Calculated properties

At the GGA-PBEsol level, K6AsBi [P-6m2, no. 187] shows a VRH shear modulus G of 5.94 GPa, a VRH-averaged elastic modulus E of 15.41 GPa, an elastic stiffness constant C11 of 22.46 GPa, an elastic stiffness constant C12 of 12.21 GPa, an elastic stiffness constant C13 of 4.03 GPa and an elastic stiffness constant C33 of 29.11 GPa.

According to PET-MAD-S 1.6 (machine-learned potential), Ag2PdBa [R-3m, no. 166] has a VRH shear modulus G of 18.58 GPa, a VRH-averaged elastic modulus E of 49.60 GPa, an elastic stiffness constant C11 of 115.5 GPa, an elastic stiffness constant C12 of 50.93 GPa, an elastic stiffness constant C13 of 15.21 GPa and an elastic stiffness constant C33 of 77.55 GPa.

At the PET-OMat-S (machine-learned potential) level, Pt2Nb3Ti4 [P-3m1, no. 164] shows a VRH shear modulus G of 67.82 GPa, a VRH-averaged elastic modulus E of 179.1 GPa, an elastic stiffness constant C11 of 254.3 GPa, an elastic stiffness constant C12 of 130.0 GPa, an elastic stiffness constant C13 of 120.2 GPa and an elastic stiffness constant C33 of 244.6 GPa.

At the PET-OMat-S (machine-learned potential) level, Hg2CdSTe2 [Imm2, no. 44] shows a VRH shear modulus G of 13.43 GPa, a VRH-averaged elastic modulus E of 35.95 GPa, a νH of 0.339, a longitudinal wave speed cL in a polycrystal of 2.870 km s⁻¹, a polycrystalline shear wave velocity of 1.417 km s⁻¹ and a Debye temperature (elastic) of 147.4 K.

At the r²SCAN level, Cs2Ti2Te3Se [P1] shows a VRH shear modulus G of 5.72 GPa, a VRH-averaged elastic modulus E of 14.89 GPa, a largest single-site spin moment (m_max) of 0.903 Bohr magnetons, a mixing enthalpy with respect to C2/c CsTiTe2 and C2/c CsTiSe2 of 3.586 meV/atom, a νH of 0.302 and a longitudinal wave speed cL in a polycrystal of 2.208 km s⁻¹.

According to Stillinger-Weber (force field), Zn7S3TeSe3 [Cm] has a VRH shear modulus G of 32.62 GPa, a VRH-averaged elastic modulus E of 86.32 GPa, a highest Γ-point phonon frequency of the simulation cell of 448.7 cm-1, a mixing enthalpy with respect to Imm2 Zn7S3Te4 and Imm2 Zn7S3Se4 of 8.404 meV/atom, a νH of 0.323 and a longitudinal wave speed cL in a polycrystal of 5.072 km s⁻¹.

According to SevenNet-0 (machine-learned potential), Ga3AlBi4O12 [P2, no. 3] has a VRH shear modulus G of 37.40 GPa, a VRH-averaged elastic modulus E of 96.95 GPa, a highest Γ-point phonon frequency of the simulation cell of 706.9 cm-1, a mixing enthalpy with respect to Pcca BiGaO3 and Pcca BiAlO3 of 2.852 meV/atom, a νH of 0.296 and a longitudinal wave speed cL in a polycrystal of 4.200 km s⁻¹.

At the GGA-PBEsol level, InAlCdO4 [Imma, no. 74] shows a VRH shear modulus G of 59.21 GPa, a VRH-averaged elastic modulus E of 157.6 GPa, a highest Γ-point phonon frequency of the simulation cell of 647.6 cm-1, a mixing enthalpy with respect to Fd-3m CdIn2O4 and Fd-3m CdAl2O4 of 31.70 meV/atom, a νH of 0.331 and a longitudinal wave speed cL in a polycrystal of 6.124 km s⁻¹.